| formula | space group | system | method | remark | calculated smallest direct gap [eV] |
|---|---|---|---|---|---|
| SnSi4C5 | Imm2 | +1% biaxial strain in the (001) plane | HSE06@PBE | - | 1.826 |
| ordered Ge0.9Si0.1 | I-4m2 | under biaxial strain of -1.2% in the (001) plane | HSE | doubtful: the k-mesh, or the interpolation on it, may be too coarse | 1.126 |